DFT (r2SCAN) gives the (110) surface of Pd4CuAl3 (P4/mmm) (10.7 Å film) (remark: doubtful) a density of states within about 0.2 eV of the Fermi level of 0.295 states/eV per atom.

r2SCAN+SOC predicts that the neutral S_i defect in Nb2CuCS2 (P3m1, #156) (supercell size: 24 atoms) has a density of states within about 0.4 eV of the Fermi level of 0.245 states/eV per atom.

HSEsol gives a MnNi2(001) slab (I41/amd, #141) (5.4 Å thick) a net moment of 1.9 μB/atom.

TASK predicts that rock-salt CaO (Fm-3m) has a calculated widest gap near the Fermi level of 5.286 eV and a calculated gap between filled and empty levels of 5.286 eV. When CaO (Fm-3m) is measured, the band gap is 7.0 eV.

HISS+SOC gives a thin (110)-oriented layer of KNa2Sb (thickness ≈ 8 Å, Ag substituted for the outermost Na) a calculated band gap of 0.0 eV.

DFT (r2SCAN) gives a ScNb2Si2(100) slab (P4/mbm, #127) (13.7 Å thick) a calculated band gap of 0.0 eV.

PET-MAD-S 1.6 (machine-learned potential) gives Cu substituting for Ir (next to 1 Cr and 11 Ir) in CrIr8 (I4/mmm) (1 in 24) a substitution energy of 0.6 eV.

r2SCAN+D3(BJ)+SOC gives a W3Mo2Ge2Si8(001) slab (C2/m, #12) (11.4 Å thick) a density of states within about 0.2 eV of the Fermi level of 0.429 states/eV per atom.

DFT (r2SCAN) predicts that an Al2NP(11-20) slab (R3m, #160) (5.2 Å thick) has an electron affinity of 4.2 eV.

optPBE-vdW gives the neutral V_Cl defect in CsAgBr2Cl (I4/mmm, #139) (supercell size: 30 atoms) (remark: doubtful) a net spin moment of the cell of 0.404 μB and a largest spin moment on one atom of 0.057 μB.

MS-PBEl gives a MgCdS2(100) slab (Pna21, #33) (3.5 Å thick) a calculated smallest direct gap of 3.302 eV.

DFT (r2SCAN) predicts that Hf2N2Se (P63/mmc, #194) has a hole mass (harmonic mean over directions) of 0.421 m_e.